HSE06 gives potassium gold oxide (KAu2O4) (space group I41/a) a maximum magnitude of the atomic-sphere moment μ(O) of 0.17 μ_B and a maximum magnitude of the atomic-sphere moment μ(Au) of 0.13 μ_B.

r2SCAN gives intermetallic Ca2LaIr2 (space group Immm) a Re εr at 633 nm wavelength of 4.1 and an absorptive part ε2 of the complex permittivity for 633 nm light of 18.

r2SCAN gives intermetallic Sc5MgIr6 (space group Immm) (remark: metallic, and in good metals electrons carry most of the heat) a B/G ratio of 2.03, a longitudinal wave velocity of 4.93 km/s, a shear wave velocity of 2.69 km/s, an average elastic wave velocity vm of 3.00 km/s, a TD of 352 K and a minimum lattice thermal conductivity of 0.89 W/mK.

r2SCAN predicts that intermetallic Sc5MgIn4 (space group Pmmm) has a volume of 22 Å³ per atom.